{"compound": "Zr2Mo3Ge4", "space_group": "P21/c, no. 14", "method": "PET-OMat-S (machine-learned potential)", "remark": "without LO-TO splitting", "top zone-centre optical mode [cm-1]": 281}
{"compound": "LaYPd2In4", "space_group": "Amm2, no. 38", "method": "MACE-MPA-0 (machine-learned potential)", "remark": "without LO-TO splitting", "top zone-centre optical mode [cm-1]": 148}
{"compound": "Y2GaSi2", "space_group": "Immm, no. 71", "method": "PBEsol", "remark": "without LO-TO splitting", "top zone-centre optical mode [cm-1]": 388}
{"compound": "Ba4CuZn", "space_group": "P4/mmm, no. 123", "method": "PBEsol", "remark": "without LO-TO splitting", "top zone-centre optical mode [cm-1]": 113}